Computed values

[r2SCAN+rVV10] otherwise Cl-covered Si(001)-2×1, band of the symmetric As-Cl stretch of Cl bonded to As (one mode per cell) at the reacting site after the step AsCl3(g) → AsCl2* + Cl* (at the two atoms of one dimer (bare Si and bare Si)), 2.4 nm² cell (remark: the product may have lower forms): harmonic normal-mode frequency = 398 cm^-1
[r2SCAN+rVV10] amorphous SiO2 with 4.1 OH per nm², loss peak (mostly the O-H stretch of OH bonded to Si; the lower in wavenumber of 2 such) in the infrared difference spectrum (after less before, reacting groups only, field normal to the surface, 20 cm-1 line width) of the step O-H* + SiHCl3 → O-SiHCl2* + HCl, 1.5 nm² cell (remark: such values missed their lab check in r2SCAN+rVV10; one small patch, and a learned potential made the glass; the product may have lower forms): harmonic normal-mode frequency = 3832 cm^-1
[PBEsol at r2SCAN's lattice] monoclinic gallium oxide, C in an interstitial position, charge +4, Cs symmetry, local vibrational mode: the 3rd highest of 4 found about its light atoms, mostly of atoms other than the defect's C (remark: its lab check passed, but had no case like this; further local modes may be missing): mode frequency (harmonic) = 1033 cm^-1
[RPBE at r2SCAN's lattice] monoclinic HfO2 (P21/c), C on O's site next to Sc on Hf's site, charge +3, at a 3-fold site of O, C1 symmetry, local vibrational mode: the highest of 3, mainly a stretch of O-C (remark: its lab check passed, but had no case like this): mode frequency (harmonic) = 1225 cm^-1